First-principles data

| Formula | Space group | Case | Method | Remark | Result | experiment |
|---|---|---|---|---|---|---|
| MoS2 | - | sheet | rSCAN | - | conduction band minimum below the vacuum level 4.50 eV | - |
| ordered PtGe0.5Si0.5 | Pmn2_1 | - | WC | - | near-Fermi-level density of states (DOS, window half-width ≈ 0.4 eV) 0.262 states/eV per atom | - |
| RuNiAl2 | P4/mmm | (110) surface, 10.5 Å film | r2SCAN meta-GGA | - | surface energy per unit area 2.15 J/m^2 | - |
| intermetallic W6Mo(11-20) surface | R-3 | d_slab = 17.9 Å | PW91 | - | near-Fermi-level density of states (DOS, window half-width ≈ 0.2 eV) 0.609 states/eV per atom | - |
| byströmite (MgSb2O6) | - | (1 0 0) facet, d_slab = 7.0 Å | r2SCAN meta-GGA | - | E_vac − E_VBM 8.54 eV | - |
| kyanite (Al2SiO5) | P-1 | Pb substituting for Al (site 3 of 4), 1 in 8 | r2SCAN meta-GGA | - | total magnetization of the cell 0.945 μB; maximum site-projected spin moment 0.298 μB | - |
| Hf2CH | R-3m | - | DFT (PBEsol) | - | near-Fermi-level density of states (DOS, window half-width ≈ 0.4 eV) 0.451 states/eV per atom | - |
| Al2B3N4P | Cm | neutral N vacancy (next to 2 B), 30-atom simulation cell | DFT (PBE) | doubtful | total magnetization of the cell 0.458 μB; maximum site-projected spin moment 0.019 μB | - |
| MgZn5O6 | P3m1 | - | DFT (PBE) | - | a-axis lattice constant 3.272 Å; c 15.99 Å | - |
| PdSe2 | Pa-3 | neutral Pd-on-Se antisite, 24-atom cell, Pd-rich | MACE-MPA-0 (machine-learned potential) | - | energy of formation 0.25 eV | - |
| ordered Hf0.5Ti0.5O2(1 0 0) surface | C2/m | d_slab = 12.1 Å | DFT (PBEsol) | - | E_vac − E_VBM 7.43 eV | - |
| tin sulfide SnS2 | I4_1/amd | Al substituting for Sn, 1 in every 8 substituted | MACE-MPA-0+D3(BJ) (machine-learned potential) | - | energy of substitution -1.01 eV | - |
| beta-Co(1 1 0) surface | - | d_slab = 6.1 Å | DFT (PBEsol) | - | surface energy per unit area 2.90 J/m^2 | Co (Fm-3m): mean surface energy 2.282 J/m² (high temperature, near melting point) |
| ordered Hf0.5Zr0.5O2(1 1 0) surface | I4_1/a | d_slab = 3.5 Å | MACE-MPA-0+D3(BJ) (machine-learned potential) | - | surface energy per unit area 1.17 J/m^2 | - |
| Rb3B2Ta3O12 | P-62m | - | HSEsol | - | calculated band gap Eg 4.01 eV | - |
| Al4BP5 | Cm | - | HSE06@PBE | - | calculated band gap Eg 1.94 eV | - |
| Ga4C | R-3m | neutral Li interstitial, 30-atom cell, Ga-rich | DFT (PBE) | - | energy of formation -0.96 eV | - |
| In7Bi | P-6m2 | - | LAK | doubtful: the k-mesh, or the interpolation on it, may be too coarse | near-Fermi-level density of states (DOS, window half-width ≈ 0.4 eV) 0.479 states/eV per atom | - |
| ZrTi2 | P6/mmm | (10-10) surface, 16.1 Å film | DFT (PBEsol) | - | average nearest-neighbor distance 2.736 Å; vertical distance between the film's topmost and bottommost nuclei 14.57 Å; minimum interatomic distance 2.574 Å | - |
| Na2ZnSnO4 | C2/m | - | SevenNet-0 (machine-learned potential) | - | heat of formation -1.66 eV/atom | - |
| ZrSnGeSi3N8 | R3m | - | DFT (PBEsol) | - | average electron effective mass 0.23 m₀ | - |
| ordered TiGe0.5Si1.5 | C222 | - | DFT (PBEsol) | - | near-Fermi-level density of states (DOS, window half-width ≈ 0.4 eV) 0.354 states/eV per atom | - |
| Al6P2NAs3 | P31m | - | rVV10 | - | average volume per atom 20.2 A^3/atom | - |
| D023-ZrGa3 | I4/mmm | (100) surface, 4.0 Å film | DFT (PBE) | - | average nearest-neighbor distance 2.619 Å; vertical distance between the film's topmost and bottommost nuclei 2.885 Å; minimum interatomic distance 2.448 Å | - |